Calculated properties

Within r²SCAN+rVV10, a gain peak (mostly the Si-O stretch of OH bonded to Si) in the infrared difference spectrum (after less before, reacting groups only, field normal to the surface, 20 cm-1 line width) of the step Mg-O-H* + Hf(NMe2)4 → Mg-O-Hf(NMe2)3* + HNMe2 (earlier: MgCp2 binds at O-H and loses Cp as CpH, then H2O replaces the grafted group's Cp with OH, releasing CpH) on Q³ α-cristobalite SiO2(101) surface (4.9 SiOH nm⁻²) (cell covering 1.6 square nanometres) (remark: such values missed their lab check in r2SCAN+rVV10; other bonds also changed, which the equation doesn't show; the product may have lower forms) is found to have a harmonic wavenumber of 998 cm-1.